DFT results

BSE on r²SCAN run on monoclinic C2O2F6 (C2) finished: X-ray linear dichroism (XLD) at the oxygen K edge = 18.07 Mb, energy of the first O K-edge peak below the conduction band minimum (BSE) = 8.1 eV
BSE on r²SCAN run on orthorhombic Cs2Nb(O2)F5 (Fmm2) finished: X-ray linear dichroism (XLD) at the oxygen K edge = 14.93 Mb, energy of the first O K-edge peak below the conduction band minimum (BSE) = 4.2 eV
BSE on r²SCAN run on rhombohedral LiAl3N2O2F12 (R-3m) finished: X-ray linear dichroism (XLD) at the oxygen K edge = 14.18 Mb, energy of the first O K-edge peak below the conduction band minimum (BSE) = 7.3 eV
BSE on r²SCAN run on tetragonal RuOCl4 (I4) finished: X-ray linear dichroism (XLD) at the oxygen K edge = 8.86 Mb, energy of the first O K-edge peak below the conduction band minimum (BSE) = 2.7 eV